First-principles data

We ran DFT (r2SCAN) on CaMgSe2 (R-3m, rhombohedral) and found that its mean phonon frequency (Ca) is 181 cm-1, its mean phonon frequency (Mg) is 188 cm-1 and its mean phonon frequency (Se) is 132 cm-1.

We ran r2SCAN+rVV10 on Y4AgBiS8 (R3m) and found that its mean phonon frequency (Ag) is 67 cm-1, its mean phonon frequency (Y) is 146 cm-1, its mean phonon frequency (Bi) is 82 cm-1 and its mean phonon frequency (S) is 224 cm-1.

We ran DFT (r2SCAN) on LaGe5 (Immm, orthorhombic) and found that its mean phonon frequency (La) is 98 cm-1 and its mean phonon frequency (Ge) is 125 cm-1.

When pharmacolite (CaHAsO4·2H2O) is calculated with r2SCAN+rVV10, the mean phonon frequency (Ca) is 216 cm-1, the mean phonon frequency (H) is 1671 cm-1, the mean phonon frequency (As) is 322 cm-1 and the mean phonon frequency (O) is 424 cm-1.

When CaGa2As2 (P6_3/mmc, hexagonal) is calculated with DFT (r2SCAN), the mean phonon frequency (Ca) is 167 cm-1, the mean phonon frequency (Ga) is 161 cm-1 and the mean phonon frequency (As) is 161 cm-1.

We ran r2SCAN+rVV10 on Nb2Se9 (P-1) and found that its mean phonon frequency (Nb) is 234 cm-1 and its mean phonon frequency (Se) is 150 cm-1.

When LaInO3 (P6_3cm, hexagonal) is calculated with DFT (r2SCAN), the mean phonon frequency (La) is 142 cm-1, the mean phonon frequency (In) is 167 cm-1 and the mean phonon frequency (O) is 376 cm-1.

When RhAsP (P2_1/c, monoclinic) is calculated with DFT (r2SCAN), the mean phonon frequency (Rh) is 210 cm-1, the mean phonon frequency (As) is 204 cm-1 and the mean phonon frequency (P) is 346 cm-1.

We ran r2SCAN+U on BiFeSbO6 (P-3, trigonal) and found that its mean phonon frequency is 350 cm-1, its Debye temperature of the mean phonon frequency is 671 K, its widest phonon gap is 10 cm-1, its zero point energy is 65.0 meV/atom and its isochoric specific heat at 298 K is 0.359 J/(g K).

When Sc3MgO (Pm-3m, cubic) is calculated with DFT (r2SCAN), the mean phonon frequency (Sc) is 199 cm-1, the mean phonon frequency (Mg) is 248 cm-1 and the mean phonon frequency (O) is 355 cm-1.

We ran r2SCAN+rVV10 on RbGdTe4 (P4/nbm) and found that its mean phonon frequency (Rb) is 71 cm-1, its mean phonon frequency (Gd) is 98 cm-1 and its mean phonon frequency (Te) is 96 cm-1.

When AgGa3As2Se2 (P-4m2, tetragonal) is calculated with DFT (r2SCAN), the mean phonon frequency (Ag) is 73 cm-1, the mean phonon frequency (Ga) is 173 cm-1, the mean phonon frequency (As) is 189 cm-1 and the mean phonon frequency (Se) is 150 cm-1.

We ran DFT (r2SCAN) on Na2SrV4O12 (P4/nbm, tetragonal) and found that its mean phonon frequency (Na) is 160 cm-1, its mean phonon frequency (Sr) is 138 cm-1, its mean phonon frequency (V) is 403 cm-1 and its mean phonon frequency (O) is 430 cm-1.

We ran DFT (r2SCAN) on Hf2N2Se (P6_3/mmc, hexagonal) and found that its mean phonon frequency (Hf) is 151 cm-1, its mean phonon frequency (N) is 547 cm-1 and its mean phonon frequency (Se) is 164 cm-1.

When GdTiO3 (Pnma) is calculated with r2SCAN+U, the mean phonon frequency (Gd) is 126 cm-1, the mean phonon frequency (Ti) is 304 cm-1 and the mean phonon frequency (O) is 399 cm-1.

When MgGa2Te4 (I-42m) is calculated with r2SCAN+rVV10, the mean phonon frequency (Mg) is 236 cm-1, the mean phonon frequency (Ga) is 157 cm-1 and the mean phonon frequency (Te) is 102 cm-1.

We ran r2SCAN+rVV10 on SrZrSe3 (Pnma) and found that its mean phonon frequency (Sr) is 99 cm-1, its mean phonon frequency (Zr) is 149 cm-1 and its mean phonon frequency (Se) is 139 cm-1.

When SrGa2P2 (P6_3/mmc, hexagonal) is calculated with DFT (r2SCAN), the mean phonon frequency (Sr) is 122 cm-1, the mean phonon frequency (Ga) is 162 cm-1 and the mean phonon frequency (P) is 269 cm-1.

When CuScTe2 (C2/m, monoclinic) is calculated with r2SCAN+rVV10, the mean phonon frequency is 129 cm-1, the Debye temperature of the mean phonon frequency is 248 K, the widest phonon gap is 0 cm-1, the zero point energy is 24.0 meV/atom and the isochoric specific heat at 298 K is 0.264 J/(g K).

When Ca6P3N (R-3) is calculated with r2SCAN+rVV10, the mean phonon frequency (Ca) is 184 cm-1, the mean phonon frequency (P) is 226 cm-1 and the mean phonon frequency (N) is 347 cm-1.

When Bi2IrO6 (Pc, monoclinic) is calculated with DFT (r2SCAN), the mean phonon frequency is 304 cm-1, the Debye temperature of the mean phonon frequency is 584 K, the widest phonon gap is 0 cm-1, the zero point energy is 56.6 meV/atom and the isochoric specific heat at 298 K is 0.258 J/(g K).

When EuAl2S4 (Cccm, orthorhombic) is calculated with DFT (r2SCAN), the mean phonon frequency (Eu) is 75 cm-1, the mean phonon frequency (Al) is 333 cm-1 and the mean phonon frequency (S) is 249 cm-1.

When Ag2CuF6 (P2_1/c, monoclinic) is calculated with DFT (r2SCAN), the mean phonon frequency is 228 cm-1, the Debye temperature of the mean phonon frequency is 438 K, the widest phonon gap is 40 cm-1, the zero point energy is 42.4 meV/atom and the isochoric specific heat at 298 K is 0.505 J/(g K).

We ran r2SCAN+rVV10 on SiAsSe3 (R-3) and found that its mean phonon frequency (Si) is 364 cm-1, its mean phonon frequency (As) is 149 cm-1 and its mean phonon frequency (Se) is 133 cm-1.